We ran vdW-DF2 on fluorite ThO₂ and found that its a is 5.730 Å. Experimentally, it has a = 5.59 Å (cubic).